First-principles data

Formula & Symmetry & System & Functional & Formation enthalpy [eV] \\
\hline
tetragonal K$_{2}$Ga$_{3}$ & I4/mmm & neutral potassium vacancy (VK) (16-fold site), supercell size: 30 atoms, chemical potential limit: K-rich & DFT (LDA) & 0.8 \\